Calculated properties

| Formula | Space group | System | Functional | Lowest optical phonon at the zone centre (negative if imaginary) [cm⁻¹] |
|---|---|---|---|---|
| V4HfSiN2 | P-6m2, hexagonal | - | SevenNet-0 (machine-learned potential) | 43.23 |
| ZnHgSe2 | P21/m, monoclinic | - | LDA | 23.99 |
| Sr2MgNbO6 | C2/m, monoclinic | - | MACE-MPA-0 (machine-learned potential) | 49.25 |
| CClN | Imm2, orthorhombic | - | LDA | 116.5 |
| Co3Zn | Imm2, orthorhombic | - | MACE-MPA-0 (machine-learned potential) | 113.8 |
| SrPdSn2 | Cmcm | - | HSE06 | 44.98 |
| hcp Ru | P63/mmc, hexagonal | +1.6% biaxial strain in (0001), no Poisson relaxation | EAM (force field) | 184.9 |
| Pt3Ag2Cu2 | C2/m, monoclinic | - | EAM (force field) | 68.09 |